Computed values

## Ge solute atom at the Σ3 (112) symmetric tilt grain boundary about [1$\bar{1}$0] in fcc Rh, solute concentration at the boundary of 1 atom/0.71 nm²
r2SCAN results
remark: not checked against measurements
FS segregation energy with the solute in its most stable site on either fracture surface, substitutional site in bulk Rh as zero (negative = bound): -1.36 eV